Simulation summary

r2SCAN+DMFT at 600 K predicts that monoclinic K2V2S5 (potassium vanadium sulfide) (space group C2/c) (double counting: following, bands: r2scan, kelvin: 600) has a magnetic ions' share of the states at the poorer edge of that gap of 0.00 %.

PBEsol+DMFT at 600 K predicts that CdCl2-type NiCl2 (double counting: following, kelvin: 600) has a magnetic ions' share of the states at the poorer edge of that gap of 56 %.